Computed values

Compound; Symmetry; Case; Functional; Remark; Result
cubic TaC (tantalum carbide); Fm-3m, no. 225; Rh substituting for Ta (Rh_{Ta}), Δμi ≤ 0 and vacancy E_f ≥ 0 as the only bounds on the rich limits, no limits from other compounds; optB86b-vdW on r2SCAN geometries; not checked against measurements; "solution energy of Rh under Ta-rich conditions, relative to bulk Rh 2.96 eV; solution energy of Rh under C-rich conditions, relative to bulk Rh 2.36 eV"
additional Fe atom in F-doped silica glass (SiOF) with 7% F; -; +3 charge state, Fermi level at the middle of the gap, averaged over supercells using the most stable site in each; DD-PBE0 on r2SCAN geometries; "not checked against measurements; the glass is a bond-switching model"; solution energy relative to a free Fe atom 2.90 eV